{"compound": "Si₀.₅Ge₀.₅(100)-2×1 with 1 ML of H (one on every dimer atom)", "system": "C atom (in C2H5; bonded to 3 H and C) of reacted ZnEt2 (split into C2H5Zn (on Ge) and C2H5 (on Si)), coverage 0.82 per nm²", "method": "r²SCAN ΔSCF on r²SCAN+rVV10 geometries", "remark": "not checked against measurements; one random arrangement of the alloy; other products may be lower", "core-level C 1s binding-energy shift (relative to C bonded to 3 H and C in gaseous ZnEt2) [eV]": -0.64, "initial-state part of the C 1s shift (relative to C bonded to 3 H and C in gaseous ZnEt2) [eV]": 0.86, "final-state (screening) part of the C 1s shift (relative to C bonded to 3 H and C in gaseous ZnEt2) [eV]": -1.50}
{"compound": "GaAs(110), with one OH on each top Ga and one H on each top As", "system": "C atom (in C3H9Si; bonded to 3 H and Si; one of 3 alike) of the adsorbed product of the step O-H* + SiMe3(NMe2) → O-SiMe3* + HNMe2, coverage 0.74 per nm²", "method": "HSE06 ΔSCF on r²SCAN+rVV10 geometries", "remark": "not checked against measurements; the surface is metastable, as it has a lower form; the product may have lower forms", "core-level C 1s binding-energy shift (relative to C bonded to 3 H and Si in gaseous SiMe3(NMe2)) [eV]": -1.09}
{"compound": "bare W(110) slab", "system": "C atom (in C2H6Al; bonded to 3 H and Al, and to W of the surface) of reacted AlMe2Cl (split into C2H6Al (on W) and Cl (on W)), coverage 0.88 per nm²", "method": "r²SCAN ΔSCF on r²SCAN+rVV10 geometries", "remark": "not checked against measurements; other products may be lower", "core-level C 1s binding-energy shift (relative to C bonded to 3 H and Al in gaseous AlMe2Cl, after adding the adsorbate-free surface's work function) [eV]": -1.62, "initial-state part of the C 1s shift (relative to C bonded to 3 H and Al in gaseous AlMe2Cl, after adding the adsorbate-free surface's work function) [eV]": 1.34, "final-state (screening) part of the C 1s shift (relative to C bonded to 3 H and Al in gaseous AlMe2Cl, after adding the adsorbate-free surface's work function) [eV]": -2.96}
{"compound": "Mo(110), with half a layer of O in threefold hollows (2×1)", "system": "C atom (bonded to 3 H and C) of intact adsorbed EtSH, coverage 0.89 per nm²", "method": "r²SCAN ΔSCF on r²SCAN+rVV10 geometries", "remark": "not checked against measurements; at best metastable, as a reacted form is lower; the hole is probably overscreened in this small cell", "core-level C 1s binding-energy shift (relative to C bonded to 3 H and C in gaseous EtSH, after adding the adsorbate-free surface's work function) [eV]": -0.40, "final-state (screening) part of the C 1s shift (relative to C bonded to 3 H and C in gaseous EtSH, after adding the adsorbate-free surface's work function) [eV]": -1.73}
{"compound": "hydroxylated (1̄11) surface of monoclinic HfO₂ with 2.3 terminal and 2.3 bridging OH groups per nm²", "system": "C atom (bonded to 3 H and N; one of 3 alike) of intact adsorbed NMe3, coverage 0.76 per nm²", "method": "PBEsol ΔSCF on r²SCAN+rVV10 geometries", "remark": "not checked against measurements", "core-level C 1s binding-energy shift (relative to C bonded to 3 H and N in gaseous NMe3) [eV]": -0.85}
{"compound": "clean α-Al₂O₃(0001)", "system": "C atom (in C2H3O2; bonded to 3 H and C) of reacted acetic acid (split into C2H3O2 (on Al) and H (on O)), coverage 0.73 per nm²", "method": "PBEsol ΔSCF on r²SCAN+rVV10 geometries", "remark": "not checked against measurements; other products may be lower", "core-level C 1s binding-energy shift (relative to C bonded to 3 H and C in gaseous AcOH) [eV]": -0.92}
{"compound": "pristine RuAl(110)", "system": "C atom (bonded to 3 H and Ga, and to Ru of the surface; one of 2 alike) of intact adsorbed GaMe3, coverage 1.00 per nm²", "method": "PBEsol ΔSCF on r²SCAN+rVV10 geometries", "remark": "not checked against measurements; at best metastable, as a reacted form is lower", "core-level C 1s binding-energy shift (relative to C bonded to 3 H and Ga in gaseous GaMe3, after adding the adsorbate-free surface's work function) [eV]": -1.42}
{"compound": "(111) surface of TiN with a full oxygen overlayer where the next nitrogen layer would lie and hydrogen on every third oxygen atom", "system": "C atom (bonded to 3 H and N; one of 2 alike) of intact adsorbed HNMe2, coverage 1.08 per nm²", "method": "RPBE ΔSCF on r²SCAN+rVV10 geometries", "remark": "not checked against measurements; an idealized termination; at best metastable, as a reacted form is lower; the hole is probably overscreened in this small cell", "core-level C 1s binding-energy shift (relative to C bonded to 3 H and N in gaseous HNMe2, after adding the adsorbate-free surface's work function) [eV]": -0.73}
{"compound": "bare Cu(111)", "system": "C atom (bonded to H and 2 C; one of 4 alike) of intact adsorbed benzotriazole, coverage 1.14 per nm²", "method": "RPBE ΔSCF on r²SCAN+rVV10 geometries", "remark": "not checked against measurements", "core-level C 1s binding-energy shift (relative to C bonded to H and 2 C in gaseous benzotriazole, 1.38 and 1.40 Å from its heavy neighbours, after adding the adsorbate-free surface's work function) [eV]": -1.39}
{"compound": "clean C54-TiSi₂(001)", "system": "C atom (bonded to 3 H and Al, and to Ti of the surface) of intact adsorbed AlMe2Cl, coverage 0.64 per nm²", "method": "RPBE ΔSCF on r²SCAN+rVV10 geometries", "remark": "not checked against measurements; the thin slab distorts; the surface is metastable, as it has a lower form; at best metastable, as a reacted form is lower", "core-level C 1s binding-energy shift (relative to C bonded to 3 H and Al in gaseous AlMe2Cl, after adding the adsorbate-free surface's work function) [eV]": -2.08}
{"compound": "(101) face of alpha-cristobalite SiO₂ carrying 4.9 hydroxyls per square nanometre as single silanols", "system": "C atom (in C2HO3Ru; bonded to O and Ru; one of 2 alike) of the adsorbed product of the step O-Ru(C5H5)(CO)2* + H2O → O-Ru(OH)(CO)2* + CpH (earlier: RuCpEt(CO)2 binds at O-H and loses Et as C2H6), coverage 0.61 per nm²", "method": "HSE06 ΔSCF on r²SCAN+rVV10 geometries", "remark": "not checked against measurements; the product may have lower forms; less sure, as electrons probably drifted into a level that the hole pulls down", "core-level C 1s binding-energy shift (relative to C bonded to O and Ru in gaseous RuCpEt(CO)2) [eV]": 1.53}
{"compound": "diamond cubic Si", "space_group": "Fd-3m", "system": "C on Si's site next to interstitial O, charge 0, atom: C with 4 Si at 1.95 to 2.03 Å, part of the defect", "method": "HSE06 ΔSCF on r²SCAN geometries", "remark": "such values missed their lab check; one k-point can split like atoms by about 0.3 eV", "core-level C 1s binding-energy shift (relative to C on Si's site at charge 0) [eV]": -0.20}
{"compound": "Ru(0001) slab with an ordered (2×2) overlayer of O adatoms in threefold hcp positions (¼ monolayer)", "system": "C atom (in C5H5; bonded to H and 2 C, and to Ru of the surface; C-C 1.42 to 1.46 Å, C-surface Ru 2.40 Å; one of 2 alike) of the adsorbed product of the step RuCp2 → Ru(C5H5)* + C5H5*, coverage 0.99 per nm²", "method": "r²SCAN ΔSCF on r²SCAN+rVV10 geometries", "remark": "not checked against measurements; the product may have lower forms", "core-level C 1s binding-energy shift (relative to C bonded to H, 2 C and Ru in gaseous RuCp2, after adding the adsorbate-free surface's work function) [eV]": -0.56, "initial-state part of the C 1s shift (relative to C bonded to H, 2 C and Ru in gaseous RuCp2, after adding the adsorbate-free surface's work function) [eV]": 1.99, "final-state (screening) part of the C 1s shift (relative to C bonded to H, 2 C and Ru in gaseous RuCp2, after adding the adsorbate-free surface's work function) [eV]": -2.55}
{"compound": "MgO", "system": "C_{O}, charge +4, atom: C with 3 O at 1.47 Å and 4 Mg at 2.14 to 2.24 Å, part of the defect", "method": "HSE06 ΔSCF on r²SCAN geometries", "remark": "such values missed their lab check", "core-level C 1s binding-energy shift (relative to C on O's site at charge -2) [eV]": 12.87}
{"compound": "clean NiSi(010) surface (indexed in Pnma with b as the shortest axis)", "system": "C atom (bonded to 3 H and N) of intact adsorbed HNEtMe, coverage 0.89 per nm²", "method": "PBEsol ΔSCF on r²SCAN+rVV10 geometries", "remark": "not checked against measurements; the thin slab distorts; the surface is metastable, as it has a lower form", "core-level C 1s binding-energy shift (relative to C bonded to 3 H and N in gaseous HNEtMe, after adding the adsorbate-free surface's work function) [eV]": -0.27}
{"compound": "β-Si₃N₄(0001) surface with 6.0 NH₂ and 6.0 NH groups per nm²", "system": "C atom (in C5H13O2Si; bonded to 2 H and 2 C) of the adsorbed product of the step N-H* + Si(nPr)(OMe)3 → N-Si(nPr)(OMe)2* + MeOH, coverage 0.67 per nm²", "method": "PBEsol ΔSCF on r²SCAN+rVV10 geometries", "remark": "not checked against measurements; the product may have lower forms", "core-level C 1s binding-energy shift (relative to C bonded to 2 H and 2 C in gaseous Si(nPr)(OMe)3) [eV]": -1.37}